DFT results

Calculations on a sheet of HfZrS3Te (Cm) (5 layers) with rVV10 (remark: doubtful) yield an electron work function of 5.14 eV.
With DFT (PBEsol), we obtain for the As_S defect in a sheet of Mo1 S2 (on 1 of 24 sublattice sites) an electron work function of 5.95 eV.
With DFT (PBEsol), we obtain for β-Sn(100) surface (I4_1/amd, No. 141) (thickness t = 14.6 Å) an electron work function of 4.19 eV. In the lab, it shows a work function of 4.4 eV ((100) face).
Calculations on the (010) surface of Pd2SiGe (Pmc21) (6.2 Å film) with DFT (PBE) yield an electron work function of 4.32 eV.
With AM05, we obtain for the neutral V_Bi defect (site 3 of 3) in a sheet of Bi3 S6 Sb1 (30 atoms/cell) (remark: doubtful) an electron work function of 5.19 eV.
With DFT-LDA, we obtain for WC-type NbN(11-20) surface (P-6m2, No. 187) (thickness t = 8.7 Å) an electron work function of 4.35 eV. When NbN (phase not stated) is measured, the work function is 3.92 eV.
Calculations on the (010) surface of PtPdGe2 (Pmc21) (18.5 Å film) with DFT (PBEsol) yield an electron work function of 4.79 eV.
With DFT (PBEsol), we obtain for the (100) surface of La3Ni2B2N3 (I4/mmm) (3.7 Å film) an electron work function of 2.61 eV.